Simulation summary

Experiment gives TiAl (γ, P4/mmm) a shear modulus of 75.7 GPa (298 K) and a Young's modulus of 175 GPa. We ran DFT-PBEsol on γ-TiAl (P4/mmm) and found that its density of states within about 0.2 eV of the Fermi level is 0.888 states/eV per atom, its mean Fermi velocity is 3.737 10⁵ m/s, its shear modulus (Hill average) is 73.08 GPa, its Young's modulus (Hill average) is 182.4 GPa, its elastic constant C11 is 210.9 GPa and its elastic constant C12 is 61.25 GPa.
We ran DFT-r2SCAN on hcp Cd (shear strain of +4.5% between the [0001] and [11-20] directions) and found that its density of states within about 0.2 eV of the Fermi level is 0.239 states/eV per atom, its mean Fermi velocity is 13.54 10⁵ m/s, its Drude plasma energy (mean over directions) is 7.950 eV, its resistivity times mean free path, ρλ (mean over directions) is 11.97 10⁻¹⁶ Ω m², its energy relative to the unstrained cell is 1.794 meV/atom and its shear stress is 0.702 GPa.
When hexagonal close-packed Os (pressurized to 1.5 GPa) is calculated with DFT-PBEsol, the density of states within about 0.2 eV of the Fermi level is 0.570 states/eV per atom, the mean Fermi velocity is 8.023 10⁵ m/s, the Drude plasma energy (mean over directions) is 8.607 eV, the Drude plasma energy (in the basal plane) is 8.108 eV, the Drude plasma energy (along c) is 9.527 eV and the resistivity times mean free path, ρλ (mean over directions) is 5.491 10⁻¹⁶ Ω m².
When tetragonal CuAl4 (No. 139) is calculated with DFT-PBEsol, the density of states within about 0.2 eV of the Fermi level is 0.346 states/eV per atom, the Drude plasma energy (mean over directions) is 9.280 eV, the Drude plasma energy (in the basal plane) is 9.742 eV, the resistivity times mean free path, ρλ (mean over directions) is 7.152 10⁻¹⁶ Ω m² and the resistivity times mean free path, ρλ (in the basal plane) is 6.645 10⁻¹⁶ Ω m².
When delta-AuSn (No. 194) (under biaxial strain of -1.6% in the (11-20) plane) is calculated with DFT-PBE, the density of states within about 0.2 eV of the Fermi level is 0.328 states/eV per atom, the mean Fermi velocity is 11.35 10⁵ m/s, the energy relative to the unstrained cell is 3.940 meV/atom and the mean in-plane stress, positive in tension is -1.751 GPa.
We ran DFT-PBEsol on Ti2TaAl5 (P4/mmm) and found that its density of states within about 0.2 eV of the Fermi level is 0.501 states/eV per atom, its shear modulus (Hill average) is 82.64 GPa, its Young's modulus (Hill average) is 203.0 GPa, its elastic constant C11 is 196.8 GPa, its elastic constant C12 is 112.8 GPa and its elastic constant C13 is 70.59 GPa.
When hexagonal TiNbCu2 (No. 187) is calculated with WC, the density of states within about 0.2 eV of the Fermi level is 1.046 states/eV per atom.
When L12 Ni3Sn (No. 221) is calculated with DFT-r2SCAN (remark: doubtful: the average over energy may be far from the value at the Fermi level itself, and can even change the other way), the density of states within about 0.2 eV of the Fermi level is 0.673 states/eV per atom.
We ran DFT-r2SCAN on AuCu I (under biaxial strain of +0.5% in the (001) plane) and found that its density of states within about 0.2 eV of the Fermi level is 0.290 states/eV per atom, its mean Fermi velocity is 11.87 10⁵ m/s, its Drude plasma energy (mean over directions) is 8.847 eV, its Drude plasma energy (in the basal plane) is 8.959 eV, its Drude plasma energy (along c) is 8.619 eV and its resistivity times mean free path, ρλ (mean over directions) is 7.837 10⁻¹⁶ Ω m².
When LaRu2Si2 (I4/mmm) (on the lattice of LaNi2Si2) is calculated with DFT-r2SCAN, the density of states within about 0.2 eV of the Fermi level is 0.398 states/eV per atom, the Drude plasma energy (mean over directions) is 4.715 eV, the Drude plasma energy (in the basal plane) is 3.769 eV, the Drude plasma energy (along c) is 6.186 eV, the resistivity times mean free path, ρλ (mean over directions) is 14.39 10⁻¹⁶ Ω m² and the resistivity times mean free path, ρλ (in the basal plane) is 21.86 10⁻¹⁶ Ω m².
When tetragonal SrRh2P2 (No. 139) is calculated with DFT-PBEsol, the density of states within about 0.2 eV of the Fermi level is 0.584 states/eV per atom, the shear modulus (Hill average) is 43.44 GPa, the Young's modulus (Hill average) is 113.2 GPa, the elastic constant C11 is 200.1 GPa, the elastic constant C12 is 83.84 GPa and the elastic constant C13 is 65.68 GPa.
When H-phase Ti2CS (under biaxial strain of -1% in the (0001) plane) is calculated with PW91, the density of states within about 0.2 eV of the Fermi level is 0.251 states/eV per atom, the energy relative to the unstrained cell is 2.958 meV/atom and the mean in-plane stress, positive in tension is -3.809 GPa.